Simulation summary

Calculations on the aqueous cleavage of the Sb-O bond of Sb(OH)2-OSb(OH)2 (a cluster model of the native oxide of a III-V compound of Sb) by HF (associative pathway, 3 additional explicit waters, etchant concentration 1 mol/L) with ωB97M-V/SMD//B3LYP-D4 (remark: this method missed its lab check) yield an electronic complexation energy (reactant complex minus separated reactants) of -45.5 kJ/mol, an electronic energy of TS1 (Sb–F bond formation and 2 H transfers) relative to the separated reactants of -26.9 kJ/mol, an electronic energy of intermediate 1 (adduct) referenced to the infinitely separated reactants of -33.3 kJ/mol, a ΔE(TS2, 2 H transfers) relative to separated reactants of -20.4 kJ/mol, a ΔEel(separated reactants → adduct IM2) of -61.1 kJ/mol and an electronic energy of the product complex relative to the isolated reactants of -55.9 kJ/mol.

Calculations on gaseous NbMe (name: methylniobium) with CCSD(T)//ωB97X-D3(BJ) (remark: not checked against measurements; a ground state's spin is unsure) yield an EA_adiab of 0.81 eV and an anion vertical detachment energy of 0.81 eV.

Calculations on the reaction Ru(CH2CHCHCH2)(CO)2* → Ru(CH2CHCHCH2)(CO)* + CO* on Ru(0001) with optB88-vdW//rev-vdW-DF2 (remark: this method puts whole depositions too far uphill) yield a ΔE of reaction with adsorbates at infinite separation of -0.34 eV.

With PBEsol ΔSCF on r2SCAN+rVV10 geometries, we obtain for a Si atom (bonded to 2 N and 2 C) of intact adsorbed SiMe2(NMe2)2 on adsorbate-free Co (0001) facet (adsorbed at an areal density of 1.19/nm²) (remark: not checked against measurements; the hole is probably overscreened in this small cell) a core-level Si 2p3/2 binding-energy shift (relative to Si bonded to 2 N and 2 C in gaseous SiMe2(NMe2)2, after adding the adsorbate-free surface's work function) of 0.89 eV.